Within RPBE//rev-vdW-DF2, the reaction AlH(Me-amd)* → AlH* + Me-amd* on Al/Co-terminated CoAl(110) (Me-amd: N,N'-dimethylacetamidinate) is found to have a barrier height from the adsorbed reactant to the transition state of 1.89 eV.

An O atom (bonded to 1 In and 3 Zn; 2.43 Å from the defect) at an O vacancy holding one H (charge -1; as H on metal; the missing O was bonded to 2 In and 2 Zn; nearest metals Zn at 1.6 Å, In at 1.9 Å, Zn at 2.3 Å, In at 2.8 Å and Zn at 3.5 Å) in amorphous 1:1:2 indium-gallium-zinc oxide was studied in HSE06 on r2SCAN geometries (remark: such values missed their lab check; a learned potential made the glass; metals trap two of the electrons, and in HSE06 such forms are almost never as stable as charge +1), where its ¹⁷O quadrupole coupling constant (C_Q) equals -1.35 MHz.

Within r2SCAN, N_O + H near the a-Al₂O₃/bixbyite-In₂O₃(001) interface (in bixbyite In₂O₃, 7.2 Å from interface 1) (remark: one site in one model; the passivant doesn't stay bonded at the defect; an unsure charge correction; the same calculation in HSE06 missed its lab check) is found to have a +4/0 transition level above the VBM of bixbyite In₂O₃ of 0.28 eV.

the reactant complex of the gas-phase ligand exchange Ru(EtCp)(dmpd) + AlH3 → RuH(dmpd) + AlH2(EtCp) (singlet; dmpd: 2,4-dimethylpentadienyl) was studied in ωB97M-V//ωB97X-D3(BJ) (remark: not checked against measurements), where its enthalpy relative to the separated reactants at 298 K equals -83.3 kJ mol⁻¹.

Within transition-state theory on rev-vdW-DF2//r2SCAN+rVV10, the reaction O-H* + MoO2Cl2 → O-MoO2Cl* + HCl at a full inhibitor layer of ethanol (bound by EtOH + OH* → C2H5O* + H2O; 5.4 per nm²), less one molecule per cell, on amorphous Al₂O₃ surface bearing 7.2 OH groups per nm² (lateral cell area 1.11 nm², under 10 Pa of gas) (remark: not checked against measurements; one patch of a glass that a learned potential made; the slab has a lower form; with estimated vibrations) is found to have a log10(k/s⁻¹) from the adsorbed state at 400 °C of 8.2.

Within transition-state theory on ωB97M-V//r2SCAN+rVV10, the reaction Si-H* + SiH3(NSi2H6) → Si-NSi2H6* + SiH4 on Si(100)-(2×1), with one H on each dimer atom (1.18 nm² cell, gas at 10 Pa) (remark: r2SCAN+rVV10 missed its lab check on sticking probabilities; the saddle covers only part of the step; with estimated vibrations) is found to have a lg(r_net / s⁻¹) per site, competing pathways excluded, T = 150 °C of -16.6, a lg(r_net / s⁻¹) per site, competing pathways excluded, T = 250 °C of -13.8, a lg(r_net / s⁻¹) per site, competing pathways excluded, T = 350 °C of -11.9 and a lg(r_net / s⁻¹) per site, competing pathways excluded, T = 450 °C of -10.5.

the gas-phase dissociative electron attachment e⁻ + Cu(acac)(CNMe) → Cu(CNMe) + acac⁻ (CNMe: methyl isocyanide, acac: acetylacetonato) was studied in PBE0-D3(BJ)//ωB97X-D3(BJ) (remark: not checked against measurements), where its thermodynamic energy threshold E_thr at 0 K equals 1.66 eV.

Within rev-vdW-DF2, substitutional Sn on the Rh site 0.5 Å below the Si-terminated (011) surface of MnP-type RhSi (c > a > b cell setting, Sn does not stay on the site when relaxed) (remark: this method missed its lab check on pure metals) is found to have an energy to substitute tin for rhodium, with solid α-tin and solid rhodium as reservoirs of 1.14 eV.

A free-standing 0.76 nm thick (10-10) film of WC (P-6m2) (6 atomic layers, unlike faces with the top one C-terminated) was studied in r2SCAN (remark: not checked against measurements; magnetic here, unlike the bulk, perhaps spuriously), where its energy per atom relative to the bulk crystal at 0 K equals 0.679 eV per atom and its effective surface energy γ_eff at 0 K (excess energy per nominal area) equals 3.94 J m⁻².

Within optB86b-vdW, a 5-layer stack of BN in Ab Ca Ab Bc Cb stacking (stacking listed bottom to top, anions in uppercase) (remark: not checked against measurements) is found to have an in-plane lattice constant held at the single-layer value of 2.510 Å, an interlayer binding energy per van der Waals gap of 25.49 meV Å⁻², an electrostatic potential step Δφ across the slab (vacuum above minus below) of 150.4 mV and an OOP 2D polarization (positive when pointing up) of 1.332 pC/m.

rutile-structured TiO₂ with V-for-Ti and N-for-O substitutions (2 and 2, respectively, per 8-f.u. supercell) (lowest-energy configuration found, zero stress, space group P1) was studied in DD-PBE0 on r2SCAN+rVV10 geometries (remark: not checked against measurements), where its theoretical VBM–CBM gap equals 2.4 eV.

Within B2GP-PLYP-D3(BJ)//ωB97X-D3(BJ), the gas-phase dissociative ionization e⁻ + CH3CF=CH2 → CH2=CF + CH3⁺ + 2 e⁻ (parent molecule: 2-fluoropropene) (remark: this method's mean absolute error is over its lab check's limit) is found to have a thermodynamic energy threshold E_thr at 0 K of 14.26 eV.